Calculated properties

CCSD(T)//PBE0-D3(BJ) run on gas-phase reaction Hf(OMe)4(C2H4) → Hf(OMe)4 + C2H4 (remark: not checked against measurements; a ligand is only loosely held) finished: reaction enthalpy for bond cleavage at 298 K = 10.3 kJ/mol